Crystal & Space group & Functional & Result \\
\hline
SrAl2SiS6 & C2/c & r2SCAN+rVV10 & distance to the next valence band 0.48 eV \\
Eu2AgSi3 & Fddd & r2SCAN meta-GGA & permittivity at 633 nm (ε1) 11; permittivity at 633 nm (ε2) 12 \\
monoclinic zirconyl sulphate & C2/c & r2SCAN meta-GGA & field gradient Vzz (S) -1.72 ×10²¹ V/m²; field gradient's asymmetry (S) 0.70; quadrupole coupling size (S) 2.89 MHz; highest NQR line (S) 1.56 MHz \\
monoclinic Sr2HgBr6 & P21/c & r2SCAN+rVV10 & calculated least direct gap with spin-orbit coupling 2.63 eV \\
hexagonal Hf5In3B & P63/mcm & r2SCAN meta-GGA & field gradient Vzz (In) 9.70 ×10²¹ V/m²; field gradient's asymmetry (In) 0.84; quadrupole coupling size (In) 181 MHz; highest NQR line (In) 28.4 MHz; field gradient Vzz (B) 0.62 ×10²¹ V/m²; field gradient's asymmetry (B) 0.00 \\
orthorhombic HoPdGa & Pnma & r2SCAN meta-GGA & nearest neighbours (Pd–Ga) 2.58 Å; nearest neighbours (Ho–Pd) 2.89 Å \\
triclinic C11H16N2O2S & P-1 & r2SCAN+rVV10 & field gradient Vzz (S) 4.14 ×10²¹ V/m²; field gradient's asymmetry (S) 0.28; quadrupole coupling size (S) 6.94 MHz; highest NQR line (S) 3.52 MHz \\
monoclinic KI2Br6 & C2/c & r2SCAN+rVV10 & states at the Fermi level per eV per atom of its element (I 5p) 0.56; states at the Fermi level per eV per atom of its element (Br 4p) 0.21 \\
orthorhombic CaHf2TeO8 & Cmmm & r2SCAN meta-GGA & bulk over shear modulus 2.07; longitudinal sound speed 6.58 km/s; transverse sound speed 3.57 km/s; mean sound speed 3.98 km/s; Debye temperature 509 K; minimum lattice thermal conductivity 1.4 W/(m K) \\
rhombohedral Pr2Rh3Si & R-3m & r2SCAN meta-GGA & mean Bader charge (Pr) 1.38 e; mean Bader charge (Rh) -0.91 e; mean Bader charge (Si) -0.05 e \\
orthorhombic Mg3Au3Ga8 & Immm & r2SCAN meta-GGA & states at Fermi level with spin-orbit coupling 0.19 per eV per atom \\
Pd8AgSe2 & Cm & r2SCAN meta-GGA & states at the Fermi level per eV per atom of its element (Pd 4d) 0.45; states at the Fermi level per eV per atom of its element (Ag 4d) 0.081; states at the Fermi level per eV per atom of its element (Se 4p) 0.52 \\
pyrochlore neodymium ruthenate & - & r2SCAN meta-GGA & Curie Weiss temperature without 4f moments -501 K \\
tetragonal Ba2CuUO6 & I4/mmm & HSE06 hybrid DFT & sizes of the largest moments within atomic spheres (Cu) 0.74 μB \\
tetragonal Pt9ZnSb2 & P4/mmm & r2SCAN meta-GGA & calculated band gap with spin-orbit coupling 0.00 eV \\
hexagonal Ca5ZnPb3 & P63/mcm & r2SCAN meta-GGA & mean Bader basin volume (Ca) 16.0 Å³; mean Bader basin volume (Zn) 31.3 Å³; mean Bader basin volume (Pb) 52.0 Å³ \\
LiGdMnO3 & Cmcm & r2SCAN+U & mean electron mass 0.40 electron masses \\
monoclinic Ca3CuAg3 & C2/m & r2SCAN meta-GGA & electrons per atom (filled shells, Cu 3d) 9.9; band centre from the Fermi level (filled shells, Cu 3d) -2.68 eV; electrons per atom (filled shells, Ag 4d) 9.9; band centre from the Fermi level (filled shells, Ag 4d) -5.17 eV \\
orthorhombic ordered Ba0.375Sr0.25Ca0.375 & Pmmn & r2SCAN meta-GGA & net moment 0.0 μB per atom \\
MnP3O9 & P-1 & HSE06 hybrid DFT & calculated least direct gap 3.51 eV \\
tetragonal HfRuRh2B & P4/mmm & r2SCAN meta-GGA & electrons per atom (filled shells, B 2p) 2.4; band centre from the Fermi level (filled shells, B 2p) -4.94 eV \\
orthorhombic K3LuAs2 & Ibam & r2SCAN+rVV10 & energy of formation -0.9 eV per atom \\
monoclinic SrAg3In & Cm & r2SCAN meta-GGA & mean Bader basin volume (Sr) 20.6 Å³; mean Bader basin volume (Ag) 24.8 Å³; mean Bader basin volume (In) 26.9 Å³ \\
AgCu3S3 & R-3 & r2SCAN meta-GGA & reflectance (450 nm) 15 %; reflectance (550 nm) 14 %; reflectance (633 nm) 22 %; reflectance (650 nm) 37 % \\